According to transition-state theory on rev-vdW-DF2//r2SCAN+rVV10, the reaction Si2H6 → SiH2(SiH3)* + H* (opening one of the surface's Si-O bonds) on amorphous SiO₂ after drying, with exposed, strained Si and a free OH coverage of 1.4 per nm² (lateral cell area 1.45 nm², under 10 Pa of gas) (remark: this method missed its lab check on sticking probabilities; a lower, reacted state exists; one patch of a glass that a learned potential made; the slab has a lower form) has an activation energy for reaction out of the adsorbed state from the Arrhenius equation at 250 °C of 0.42 eV, a common logarithm of the forward reaction rate coefficient (per second, from the adsorbed state) at 250 °C of 6.6, a log10 k_r (reverse reaction, k_r in s⁻¹) at 250 °C of -1.9 and a log10 of the one-way (forward) rate per site in s⁻¹ at 250 °C, with no reverse reaction of -1.0. According to transition-state theory on optB88-vdW//r2SCAN+rVV10, the reaction Ru(EtCp)2 → C14H17Ru* + H* (by C-H scission; Ru(EtCp)2 = bis(ethylcyclopentadienyl)ruthenium) at a full inhibitor layer of (dimethylamino)trimethylsilane (bound by SiMe3(NMe2) → SiC5H14N* + ½ H2; 1.9 per nm²) on bare Ru(0001) (1.57 nm² cell, gas at 10 Pa) (remark: not checked against measurements; from a constrained structure, not a true saddle; the inhibitors move aside, over an unknown barrier; the top may be a constrained point on the way into the layer; with estimated vibrations) has an activation energy for reaction out of the adsorbed state from the Arrhenius equation at 250 °C of 0.41 eV, a common logarithm of the forward reaction rate coefficient (per second, from the adsorbed state) at 250 °C of 8.1, a log10 k_r (reverse reaction, k_r in s⁻¹) at 250 °C of 8.8 and a base-10 logarithm of the reactive sticking coefficient, 250 °C of -3.8.